rev-vdW-DF2 gives beta-mercurous molybdate (+0.8% [001] uniaxial strain) an atomic volume of 18.2 Å3/atom.